DFT results

Q: What does r2SCAN + SOC give for TiVGeN [P-3m1]?
A: The magnetic anisotropy constant is -0.082 MJ/m³ and the magnetic anisotropy energy is -0.025 meV per magnetic atom.

Q: What does r2SCAN + SOC give for intermetallic RhPd₂Pt₂ [R3̄m]?
A: The magnetic anisotropy constant is 6.79 MJ/m³, the magnetic anisotropy energy is 3.2 meV per magnetic atom, the magnetic anisotropy field is 42 T, the magnetic hardness parameter is 7.15 and the bound on the energy product is 33 kJ/m³.

Q: What does r2SCAN + SOC give for Fe2Ni3 [C2/m]?
A: The magnetic anisotropy constant is 0.67 MJ/m³, the magnetic anisotropy energy is 0.046 meV per magnetic atom, the magnetic anisotropy field is 1.0 T, the magnetic hardness parameter is 0.55 and the bound on the energy product is 562 kJ/m³.

Q: What does r2SCAN + SOC give for barium manganese molybdenum oxide (BaMnMoO₆) [P312]?
A: The magnetic anisotropy constant is -0.012 MJ/m³ and the magnetic anisotropy energy is -0.0097 meV per magnetic atom.

Task: estimate the r2SCAN + SOC result for intermetallic FePt₆Cu₂ [P4₂/mnm].
Answer: magnetic anisotropy constant -1.51 MJ/m³ and magnetic anisotropy energy -1.2 meV per magnetic atom

Q: What does r2SCAN + SOC give for intermetallic CrPd₅ [P6̄2m]?
A: The magnetic anisotropy constant is -0.058 MJ/m³ and the magnetic anisotropy energy is -0.032 meV per magnetic atom.

Q: What does r2SCAN + SOC give for tungsten iron boride (W₃FeB₄) [Pmm2]?
A: The magnetic anisotropy constant is 0.55 MJ/m³ and the magnetic anisotropy energy is 0.27 meV per magnetic atom.

Task: estimate the r2SCAN + SOC result for manganese platinum antimonide (Mn₂Pt₉Sb) [P4/mmm].
Answer: magnetic anisotropy constant -0.63 MJ/m³ and magnetic anisotropy energy -0.37 meV per magnetic atom

Task: estimate the r2SCAN + SOC result for intermetallic CoIr₅Ga₆ [Cmmm].
Answer: magnetic anisotropy constant 0.095 MJ/m³ and magnetic anisotropy energy 0.097 meV per magnetic atom

Task: estimate the r2SCAN + SOC result for intermetallic Zr₅Mn₄Ir [P4/mmm].
Answer: magnetic anisotropy constant 1.00 MJ/m³ and magnetic anisotropy energy 0.29 meV per magnetic atom

Q: What does r2SCAN + SOC give for Ba₂BrFeO₃ [P4/nmm]?
A: The magnetic anisotropy constant is -0.11 MJ/m³ and the magnetic anisotropy energy is -0.091 meV per magnetic atom.

Task: estimate the r2SCAN + SOC result for Fe2NbSe3 [P21/m].
Answer: magnetic anisotropy constant 0.033 MJ/m³, magnetic anisotropy energy 0.0085 meV per magnetic atom, magnetic anisotropy field 0.18 T, magnetic hardness parameter 0.44 and bound on the energy product 41 kJ/m³

Task: estimate the r2SCAN + SOC result for Y2Fe3Ru [P63/mmc].
Answer: magnetic anisotropy constant -0.70 MJ/m³ and magnetic anisotropy energy -0.15 meV per magnetic atom

Q: What does r2SCAN + SOC give for manganese rhodium gallium germanide (Mn₄Rh₈Ga₃Ge) [R3̄m]?
A: The magnetic anisotropy constant is 0.030 MJ/m³ and the magnetic anisotropy energy is 0.010 meV per magnetic atom.

Q: What does r2SCAN + SOC give for intermetallic HfNb₃Co₈ [R3m]?
A: The magnetic anisotropy constant is -0.34 MJ/m³ and the magnetic anisotropy energy is -0.042 meV per magnetic atom.

Q: What does r2SCAN + SOC give for intermetallic Ni₂RuIr₂ [Immm]?
A: The magnetic anisotropy constant is 2.53 MJ/m³ and the magnetic anisotropy field is 29 T.

Q: What does r2SCAN + SOC give for intermetallic MnCo₂Sn₃ [Cmmm]?
A: The magnetic anisotropy constant is 0.081 MJ/m³ and the magnetic anisotropy energy is 0.018 meV per magnetic atom.

Task: estimate the r2SCAN + SOC result for intermetallic Zr₆FeAu₂ [P6̄2m].
Answer: magnetic anisotropy constant -0.51 MJ/m³ and magnetic anisotropy energy -0.58 meV per magnetic atom

Q: What does r2SCAN + SOC give for ordered Zr₀.₅Ti₁.₅Sb [Pmc2₁]?
A: The magnetic anisotropy constant is 0.17 MJ/m³ and the magnetic anisotropy energy is 0.040 meV per magnetic atom.

Q: What does r2SCAN + SOC give for lithium chromium oxide (Li₄CrO₄) [Cmcm]?
A: The magnetic anisotropy constant is 0.0023 MJ/m³ and the magnetic anisotropy energy is 0.0012 meV per magnetic atom.

Q: What does r2SCAN + SOC give for intermetallic Ni₈Au [I4/mmm]?
A: The magnetic anisotropy constant is 0.074 MJ/m³ and the magnetic anisotropy energy is 0.0059 meV per magnetic atom.

Task: estimate the r2SCAN + SOC result for intermetallic MoCoNi₁₄ [Amm2].
Answer: magnetic anisotropy constant 0.059 MJ/m³ and magnetic anisotropy energy 0.0049 meV per magnetic atom

Q: What does r2SCAN + SOC give for vanadium nickel silicide (VNi₁₂Si₃) [P4/mmm]?
A: The magnetic anisotropy constant is 0.0004 MJ/m³ and the magnetic anisotropy energy is 0.0004 meV per magnetic atom.

Q: What does r2SCAN + SOC give for Ni12ZnGe3 [P4/mmm]?
A: The magnetic anisotropy constant is -0.098 MJ/m³ and the magnetic anisotropy energy is -0.022 meV per magnetic atom.